| Compound | Case | Theory | Remark | Association energy (isolated defects minus complex) for (Be$_{Ga}$-Be$_{Ga}$)[+2] from Be$_{Ga}$[+1] + Be$_{Ga}$[+1] [eV] |
|---|---|---|---|---|
| monoclinic Ga$_{2}$O$_{3}$ | pair made of a Be atom occupying a Ga lattice site and a Be atom occupying a Ga lattice site | PBE0 | the host may rearrange around Be_Ga–Be_Ga(+2) | 0.32 |